When an O atom (bonded to 2 Ga and 1 Zn; 2.83 Å from the defect) at an O vacancy holding one H (charge -1; as H on metal; the missing O was bonded to 1 Ga and 2 Zn; nearest metals Zn at 1.8 Å, Zn at 2.5 Å, Ga at 2.7 Å, Zn at 3.4 Å and Ga at 3.8 Å) in amorphous InGaZnO4 of low density (5.53 g/cm³) is calculated with LAK on r²SCAN geometries (remark: such values missed their lab check; a learned potential made the glass; metals trap two of the electrons, and in HSE06 such forms are almost never as stable as charge +1), the C_Q (e²qQ/h) of ¹⁷O is 4.23 MHz.